Simulation summary

## M-phase (P21/c) HfO2 (100) film with 6 layers of metal ions and vacuum on both sides, surface peroxide formed by adding 1 O to each face of the 27 Å² cell
one-shot HSE06 on r2SCAN+rVV10 orbitals and geometries results
remark: not checked against measurements; the k-mesh can miss a band edge
electron affinity from the bulk band edge for the surface with the higher vacuum level: 4.03 eV
depth of the bulk conduction band minimum below vacuum on the lower-vacuum-level side: 3.11 eV